Computed values

With r²SCAN+rVV10, we obtain for a C atom (bonded to 3 H and C) of intact adsorbed EtSH on bare anatase TiO2(101) (coverage 0.86 per nm²) a d(C–H) of 1.09 Å, an internuclear distance of the carbon-carbon bond of 1.52 Å and a height along the surface normal, measured from the adsorbate-free slab's topmost heavy atom of 2.7 Å. Calculations on an ordered monolayer of the phosphonic acid C12H24F3O3P (R-PO(OH)2 → RPO3H* + H*, R = 12,12,12-trifluorododecyl, H* on a surface anion) on bare rutile SnO2(110) with BEEF-vdW on rev-vdW-DF2 geometries (remark: this kind of calculation missed its lab check; sensitive to the slab's thickness; at one density or more, not every molecule is bonded to the surface; at one density or more, a proton has passed between the heads, so the equation gives their average form; at one density or more, protons moved, so the layer isn't quite the equation's product) yield a grafting density giving the lowest per-molecule energy (of 2.33, 3.11 and 4.66) of 2.33 molecules/nm². Calculations on a surface Ga atom (bonded to 3 O, and to O of the adsorbate; 0.1 Å below the adsorbate-free surface's top heavy atom; Ga-O 1.81 to 1.87 Å, Ga-adsorbate O 1.89 Å) beside reacted HCOOH (split into CHO2 (on Ga) and H (on O)) on bare (010) face of beta-Ga2O3 (θ = 0.73 nm⁻²) with r²SCAN on r²SCAN+rVV10 geometries (remark: the surface is metastable, as it has a lower form; other products may be lower) yield a Ga Bader charge (ground state) of 1.93 e and a final-state Bader charge of Ga, including the core-hole charge of 2.33 e. With ωB97M-V/SMD//B3LYP-D4, we obtain for the aqueous cleavage of the Ti-O bond of Ti(OH)3-OTi(OH)3 (a cluster model of TiO2) by HF2⁻ (3 further explicit waters, etchant at 1 mol/L, a path on which the metal first binds the new group) (remark: this method missed its lab check; includes the metal's uptake of water; the metal may hold too few waters; forms with a further bridge, which can be much lower, were left out) a ΔE_elec of TS1 (Ti-F formation) vs. separated reactants of -78.0 kJ/mol, an electronic energy at the second saddle point (forming Ti···F bond) with the separated reactants taken as zero of -118.3 kJ/mol and an electronic energy of the third saddle point (Ti-O breaking) relative to the separated-reactant limit of -114.6 kJ/mol.